Calculated properties

Compound	System	Method	Remark	Passivation energy gain relative to 2 free H atoms (positive = bound), for charge +2 both with and without the added atoms [eV]
O vacancy with 2 H added, near the interface between amorphous SiO2 and the amorphous InGaZnO4 beneath it (model 2)	2.3 Å into the amorphous InGaZnO4 from interface 1	HISS	one site in one model; the defect moves or rebonds away from this site; an unsure charge correction; a lower structure may be missing; not checked against measurements	3.76